Calculated properties

We ran HSEsol on CaThTe2 (P6_3/mmc) and found that its volume is 30.4 A^3/atom. We ran r²SCAN on Fe4Co5Ga (C2/m) and found that its E_f is -0.24 eV per atom. When MgAl2O4 (Fd-3m) is measured, the cohesive energy is 6.101 eV per atom. When MgAl2O4 (spinel, Fd-3m) is measured, the density is 3.6 g/cm³ (298 K). We ran r²SCAN on MgAl2O4 (P2/c) and found that its ρ is 3.57 g/cm^3 and its E_coh per atom is 6.07 eV per atom. When Tb4Nb2O11 (P1) is calculated with GGA-PBE, the ρ is 7.12 g/cm^3. We ran GGA-PBE on Gd3Re2B10 (P2/m) and found that its shear modulus μ is 173 GPa and its modulus of elasticity is 405 GPa. We ran r²SCAN on NaLiMn2Cl6 (Pmn2_1) and found that its volume is 22.2 A^3/atom. We ran r²SCAN on Li2Ni3Cu3 (R32) and found that its E_f is 0.06 eV per atom. When Tb2TeO6 (P-31m) is calculated with r²SCAN (remark: 4f moments left out), the total magnetic moment per atom is 0.00 Bohr magnetons per atom.